Simulation summary

When nickel beryllium silicide (Ni2BeSi) in Fm-3m is calculated with phonons alone in r2SCAN, at 300 K, the r2SCAN electron mean free path at 300 K is 10.9 nm.
When Pa4N6S in R-3m is calculated with r2SCAN, of the electrons alone, at long wavelengths, the refractive index n is 3.213 and the birefringence is 0.106.